[DFT (LDA)] Sb10Se3 [R-3m]: density of states within about 0.4 eV of the Fermi level = 0.160 states/eV per atom
[DFT (LDA)] Cu4Ni2SiGeO10 [Cm]: density of states within about 0.4 eV of the Fermi level = 0.503 states/eV per atom, spin polarisation near the Fermi level = -15.09 %, largest spin moment on one atom = 1.487 μB
[r2SCAN+SOC] Al3PtTi2 [Cmmm]: density of states within about 0.4 eV of the Fermi level = 0.581 states/eV per atom
[DFT (PBEsol)] Ag3AsO4 [P-43n], Ta substituting for As, 25% Ta: density of states within about 0.4 eV of the Fermi level = 0.308 states/eV per atom
[DFT (LDA)] S3SeTaW [P1], In_Ta defect (next to 6 S), substituted fraction x = 1/4 (remark: doubtful: the cells may differ in a second way, such as a distortion that only some of them made, so their differences needn't come from the stated change): density of states within about 0.4 eV of the Fermi level = 0.471 states/eV per atom
[rev-vdW-DF2] GePdSe4 [P-1], Ga_Ge defect, substituted fraction x = 1/6: density of states within about 0.4 eV of the Fermi level = 0.409 states/eV per atom
[HISS] ordered Hf0.5Zr0.5V2 [F-43m], Mo_Hf defect, substituted fraction x = 1/4: density of states within about 0.4 eV of the Fermi level = 1.380 states/eV per atom
[DFT (PBEsol)] AlAsIn2N2 [Imm2], V_Al^0 defect, supercell size: 30 atoms: density of states within about 0.4 eV of the Fermi level = 0.114 states/eV per atom
[r2SCAN+SOC] MoPdPt6 [P4/mmm], V_Mo^0 defect, supercell size: 32 atoms: density of states within about 0.4 eV of the Fermi level = 1.016 states/eV per atom
[DFT (r2SCAN)] AsCrPt5 [P4/mmm], V_Cr^0 defect, supercell size: 28 atoms: density of states within about 0.4 eV of the Fermi level = 0.690 states/eV per atom, spin polarisation near the Fermi level = 46.89 %, net spin moment of the cell = 9.052 μB, largest spin moment on one atom = 3.248 μB
[r2SCAN+D3(BJ)-ATM] Al3Cu4Zn [Pmma]: density of states within about 0.4 eV of the Fermi level = 0.185 states/eV per atom
[rMS-RPBEl] Ba2CaO6Re [I4/m], vanadium at the Re position, substituted fraction x = 1/4: density of states within about 0.4 eV of the Fermi level = 0.356 states/eV per atom
[DFT (PBEsol)] TiCu5In2 [P4/mmm], neutral Cu-on-In antisite (14-fold site), 32-atom cell: density of states within about 0.4 eV of the Fermi level = 0.440 states/eV per atom
[r2SCAN+D3(BJ)+SOC] Ga4IrRh2Sr [R-3m], V_Sr^0 defect, supercell size: 32 atoms: density of states within about 0.4 eV of the Fermi level = 0.341 states/eV per atom
[DFT (r2SCAN)] Co6IrNi5 [Cmmm], Ni_Co^0 defect (next to 4 Co, 2 Ir and 6 Ni), supercell size: 36 atoms: density of states within about 0.4 eV of the Fermi level = 0.858 states/eV per atom, spin polarisation near the Fermi level = -63.07 %, net spin moment of the cell = 46.36 μB, largest spin moment on one atom = 2.037 μB
[BEEF-vdW] HfZrAs2S2 [C2]: density of states within about 0.4 eV of the Fermi level = 0.190 states/eV per atom